Simulation summary

With DFT (PBEsol), we obtain for an orthorhombic strontium zirconate(100) slab [Pnma] (11.6 Å thick film) a theoretical smallest direct gap of 3.592 eV.

With DFT (r2SCAN), we obtain for a HfCo2Si2(100) slab [I4/mmm] (5.5 Å thick film) a theoretical band gap of 0.00 eV.

Calculations on Zr3Si3N8 [R3] with DFT (PBE) (remark: doubtful: it includes the strain energy of another functional's geometry) yield a formation energy of -1.05 eV/atom.

With DFT (LDA), we obtain for PbSiGe2 [Pmn21] a density of states within about 0.2 eV of the Fermi level of 0.125 states/eV per atom.

With PET-MAD-S 1.6 (machine-learned potential), we obtain for a 2D sheet of GeBiSbSe4 [R3m] (1L nanosheet) (remark: doubtful: it includes the strain energy of another functional's geometry) a formation energy of -0.25 eV/atom.

Calculations on a Ga5PAs2Sb2(11-20) slab [R3m] (6.2 Å thick film) with DFT (LDA) yield an electron affinity of 4.84 eV.

Calculations on a L12 Pd3Fe(111) slab (9.0 Å thick film) with PET-OMat-S (machine-learned potential) yield a surface energy of 1.43 J/m2.

Calculations on a Bi3Al2Ga(010) slab [Imm2] (20.2 Å thick film) with DFT (PBEsol) yield a surface energy of 0.50 J/m2.

With PBE+D3(BJ), we obtain for the (10-10) surface of In6P3SbAs2 [P31m] (12.8 Å film) an ionization energy of 4.82 eV.

With MACE-MPA-0 (machine-learned potential), we obtain for NiPtCo2Fe2 [Amm2] a volume of 12.3 Å³/atom.

With DFT (r2SCAN), we obtain for the (11-20) facet of magnesium germanium nitride (MgGeN2) [R3m] (4.8 Å thick film) an electron affinity of 4.34 eV.

Calculations on a PbSi2Ge3(010) slab [Imm2] (12.2 Å thick film) with DFT (PBE) yield a work function of 4.43 eV.

With DFT (r2SCAN), we obtain for the (100) surface of epsilon-Cu3Sn [Pmmn] (6.4 Å film) a work function of 4.65 eV.

With PET-OMat-S (machine-learned potential), we obtain for a neutral missing Te atom (next to 3 Ge and 3 Sb) in Ge2SbAlTe5 [P3m1] (36-atom cell, μi = μi(pure element)) (remark: doubtful: it includes the strain energy of another functional's geometry) a formation energy of 1.64 eV.

With DFT (r2SCAN), we obtain for TiVO4 [Cmmm] a net magnetic moment of 0.17 μB/atom.

With DFT (PBEsol), we obtain for AlGa4P4As [Imm2] a longitudinal speed of sound in a polycrystal of 6.043 km/s, a transverse speed of sound in a polycrystal of 3.496 km/s and an elastic Debye temperature of 421.2 K.